Simulation summary

According to PET-OMat-S (machine-learned potential), SrPtGaSn2 intermetallic in #42 has a highest zone-center phonon frequency of the computed cell of 201.4 1/cm.

At the PET-OMAD-S (machine-learned potential) level, ZnHg3SeS2Te in #8 shows a highest zone-center phonon frequency of the computed cell of 274.3 1/cm and an energy relative to the composition-weighted average of Hg3ZnS3Te and Hg3ZnSe3Te in their R3m forms of 1.627 meV atom⁻¹.

At the r²SCAN level, BaCa2I5Br in Cm shows a highest zone-center phonon frequency of the computed cell of 190.8 1/cm and an energy relative to the composition-weighted average of BaCa2Br6 and BaCa2I6 in their P-31m forms of 1.808 meV atom⁻¹.

At the GGA-PBEsol level, perovskite ScLaO3 shows a highest zone-center phonon frequency of the computed cell of 660.2 1/cm.

At the SevenNet-0 (machine-learned potential) level, Cu2InAuSn2 intermetallic in #115 shows a highest zone-center phonon frequency of the computed cell of 169.5 1/cm and an energy relative to the composition-weighted average of CuInSn and CuAuSn in their P42/mmc forms of 1.686 meV atom⁻¹.

According to SevenNet-0 (machine-learned potential), AuCs5SOSe in #99 has a highest zone-center phonon frequency of the computed cell of 524.5 1/cm.

According to r2SCAN+rVV10, WTe2 in P-6m2 has a highest zone-center phonon frequency of the computed cell of 246.0 1/cm.

At the PET-OMat-S (machine-learned potential) level, GaAuTeSe in #24 shows a highest zone-center phonon frequency of the computed cell of 202.0 1/cm.

At the PET-OMat-S (machine-learned potential) level, Rb2AsPSe6 in #44 shows a highest zone-center phonon frequency of the computed cell of 481.6 1/cm.

According to vdW-DF2, BaSrHf2O6 (barium strontium hafnium oxide) in #146 has a highest zone-center phonon frequency of the computed cell of 635.9 1/cm.

At the PET-OMat-S (machine-learned potential) level, CdHgTl2Cl2 (cadmium mercury thallium chloride) in #115 shows a highest zone-center phonon frequency of the computed cell of 105.8 1/cm and an energy relative to the composition-weighted average of HgTlCl and CdTlCl in their P4/nmm forms of -3.581 meV atom⁻¹.

At the LDA level, CdRbCl2Br in #123 shows a highest zone-center phonon frequency of the computed cell of 283.9 1/cm.